Relaxed structures from a DFT study of the ligand transfer F* + NbCl5 → Cl* + NbFCl4, which hands Cl to a top Zr atom (originally bonded to 5 F and 3 O) on fluorinated monoclinic ZrO2(-111), with 18.0 F per nm²

They can include metastable forms and reference structures, such as a clean host or a free molecule. Learned potentials proposed many of the starting structures, and made any amorphous part.

A slab (Cl5F48NbO48Zr36), relaxed in r2SCAN+rVV10 with the first 48 atoms held:
138
Lattice="11.9703 0 0 -4.9808 11.1149 0 0 0 27.5" pbc="T T F"
F 9.416 1.998 6.005
F 3.769 5.708 6.004
F -1.879 9.416 6
F 6.556 1.361 6.582
F 0.907 5.067 6.582
F 7.224 8.771 6.582
F 2.499 2.951 6.812
F 8.819 6.657 6.812
F 3.168 10.36 6.813
F -0.054 2.424 6.918
F 6.268 6.127 6.92
F 0.618 9.832 6.919
F 1.662 0.015 7.116
F 7.983 3.722 7.116
F 2.332 7.427 7.116
F 10.669 0.321 7.457
F 5.018 4.027 7.456
F -0.633 7.733 7.457
Zr 9.733 2.516 7.792
Zr 4.082 6.221 7.793
Zr -1.568 9.925 7.79
O 4.276 0.652 7.855
O -1.375 4.358 7.854
O 4.945 8.062 7.856
Zr 6.382 0.217 8.083
Zr 0.73 3.923 8.081
Zr 7.05 7.628 8.082
Zr 3.832 2.529 8.253
Zr -1.818 6.235 8.253
Zr 4.502 9.94 8.254
F 8.421 0.907 8.529
F 2.77 4.612 8.528
F -2.88 8.319 8.529
Zr 0.496 0.382 8.725
Zr 6.815 4.087 8.724
Zr 1.165 7.793 8.724
F 1.828 2.098 8.913
F 8.149 5.802 8.914
F 2.499 9.507 8.915
O 5.924 2.207 8.965
O 0.273 5.912 8.964
O 6.593 9.617 8.966
O -0.662 2.122 9.224
O 5.658 5.827 9.225
O 0.008 9.533 9.225
O 8.57 3.279 9.473
O 2.92 6.984 9.473
O -2.73 10.69 9.473
O 3.853 2.938 10.206
O -1.791 6.684 10.189
O 4.507 10.355 10.231
O 0.998 3.958 10.514
O 7.317 7.669 10.543
O 6.682 0.235 10.569
O 0.223 0.296 10.843
O 6.543 3.968 10.836
O 0.899 7.712 10.846
Zr 5.566 2.017 11.156
Zr -0.129 5.742 11.164
Zr 6.203 9.453 11.192
O 4.255 0.48 11.348
Zr -0.289 2.378 11.32
O -1.429 4.163 11.264
Zr 6.035 6.067 11.3
O 4.926 7.858 11.361
Zr 0.416 9.783 11.36
Zr 8.614 3.518 11.52
O 4.043 5.442 11.483
Zr 2.949 7.243 11.533
O -1.553 9.168 11.537
Zr -2.684 10.957 11.52
O 9.722 1.723 11.565
Zr 2.788 3.891 11.726
Zr -2.84 7.591 11.738
Zr 8.483 0.111 11.859
O 1.785 1.918 12.009
O 8.089 5.596 11.975
O 2.469 9.275 12.125
O 1.646 5.666 12.377
O -3.938 9.407 12.383
O 7.322 1.933 12.452
O 4.546 3.03 12.707
O -1.229 6.584 12.706
O 5.142 10.299 12.763
O -0.197 2.826 13.364
O 5.979 6.106 13.377
O 0.526 10.181 13.406
O 2.591 0.107 13.676
O 8.87 3.749 13.655
O 3.286 7.342 13.653
O 8.63 7.374 13.807
O 2.427 3.733 13.89
F 0.161 0.165 13.992
F 0.725 7.534 14.019
Zr 1.464 1.881 14.084
Zr 7.797 5.505 14.056
O 3.079 11.028 14.092
Zr 2.164 9.147 14.246
F 6.346 8.586 14.338
F 5.462 1.427 14.424
F -0.127 5.147 14.523
O -1.474 9.049 14.472
O 9.843 1.566 14.621
Zr 7.792 1.933 14.634
F 6.504 3.746 14.568
Zr -3.553 9.389 14.644
Zr 4.399 3.395 14.7
Zr 1.976 5.77 14.655
Zr -1.317 7.118 14.777
Zr 5.279 10.774 14.92
Zr -0.703 10.853 15.019
Zr -1.378 3.435 15.141
O 4.018 5.298 15.104
Zr 4.969 7.077 15.055
F 4.096 9.072 15.254
F 3.169 1.846 15.374
F 9.506 5.466 15.396
F 0.305 2.145 15.737
F 6.807 6.16 15.727
F 2.369 7.434 15.844
F 0.929 9.713 15.803
F 6.989 10.082 16.017
F 8.684 3.206 16.052
F -3.009 8.006 16.078
F -2.535 10.599 16.064
F 1.718 4.744 16.244
F 6.997 1.362 16.304
F -0.25 7.02 16.358
F 5.031 3.045 16.608
F 4.658 0.498 16.893
F -0.949 3.96 16.897
F 4.973 7.353 16.922
Cl 9.569 0.066 17.17
Nb 5.316 1.825 18.449
Cl 3.028 2.226 18.426
Cl 6.915 3.43 18.584
Cl 1.479 11.025 18.891
Cl 5.05 2.027 20.715
